Computed values

The (10$\bar{1}$0) face of La$_2$Pd$_4$CdPb [P$\bar{3}$m1] (slab thickness = 8.1 Å) was studied in PBE, where its theoretical band gap E$_g$ equals 0.00 eV.